Formula, Space group, Case, Method, Remark, Result
4H-carborundum, -, "complex formed by a Cl-for-C substitution and a missing Si atom, 4H polytype, charge +2, spin 3/2, on the hexagonal site of Si and the quasi-cubic site of C, about Cs symmetry, nucleus: C with 4 Si at 1.88 to 1.89 Å, 2.9 Å from the atom with the most spin, mean of 3 alike", r²SCAN on HSE06 geometries, a state with opposed spins is lower; the ground state is unsure; in a test radical the isotropic part was over 25% off the all-electron value, A_iso(¹³C) 6.79 MHz; axial component b of the carbon-13 hyperfine tensor (A∥ = a + 2b) 1.67 MHz
diamond cubic Si, Fd-3m, "C on Si's site next to interstitial H, charge 0, spin 1/2, about C3v symmetry, nucleus: C with 1 H at 1.12 Å and 3 Si at 1.97 Å, part of the defect, 3.26 Å from the atom with the most spin", HSE06, -, A_iso(¹³C) 83.4 MHz; axial component b of the carbon-13 hyperfine tensor (A∥ = a + 2b) 6.68 MHz; net spin within the atom's Voronoi cell 0.063 electrons; atomic s spin population ρ_s (PAW sphere) 0.012 electrons; local p-channel spin population (PAW-sphere projection) 0.037 electrons
carbon, "Fd-3m, #227", "C interstitial, charge -1, spin 1/2, about C2v symmetry, nucleus: C with 4 C at 1.41 to 1.58 Å, 1.41 Å from the atom with the most spin, mean of 2 alike", DD-PBE0 on HSE06 geometries, -, A_iso(¹³C) -22.9 MHz; axial component b of the carbon-13 hyperfine tensor (A∥ = a + 2b) -1.28 MHz; net spin within the atom's Voronoi cell 0.000 electrons
α-aluminium oxide, -, "complex formed by a C-for-Al substitution and a missing Al atom, charge 0, spin 1, about C1 symmetry, nucleus: C with 3 O at 1.28 to 1.29 Å, part of the defect, 6.52 Å from the atom with the most spin", DD-PBE0 on HSE06 geometries, the ground state is unsure, A_iso(¹³C) 0.01 MHz; axial component b of the carbon-13 hyperfine tensor (A∥ = a + 2b) 0.38 MHz; net spin within the atom's Voronoi cell 0.000 electrons
low quartz (silicon dioxide), -, "complex formed by a C-for-O substitution and a C-for-O substitution, charge +1, spin 1/2, about C1 symmetry, nucleus: C with 1 C at 1.30 Å and 2 Si at 1.87 Å, part of the defect and with the most spin", HSE06, this charge is never the stable one, A_iso(¹³C) 3.89 MHz; axial component b of the carbon-13 hyperfine tensor (A∥ = a + 2b) 34.6 MHz; net spin within the atom's Voronoi cell 0.343 electrons; atomic s spin population ρ_s (PAW sphere) 0.006 electrons; local p-channel spin population (PAW-sphere projection) 0.175 electrons
monoclinic HfO2, P21/c, "C on O's site, charge -1, spin 1/2, on the O site with 4 Hf at a mean 2.20 Å, about C1 symmetry, nucleus: C with 4 Hf at 2.15 to 2.27 Å, part of the defect and with the most spin", DD-PBE0 on HSE06 geometries, this charge is never the stable one, A_iso(¹³C) 21.8 MHz; axial component b of the carbon-13 hyperfine tensor (A∥ = a + 2b) 58.3 MHz; net spin within the atom's Voronoi cell 0.691 electrons
β-trisilicon tetranitride, -, "C in an interstitial position, charge +3, spin 1/2, about Cs symmetry, nucleus: C with 3 N at 1.41 to 1.43 Å and 2 Si at 2.18 Å, part of the defect and with the most spin", PBEsol on HSE06 geometries, -, A_iso(¹³C) 193 MHz; axial component b of the carbon-13 hyperfine tensor (A∥ = a + 2b) 54.8 MHz; net spin within the atom's Voronoi cell 0.487 electrons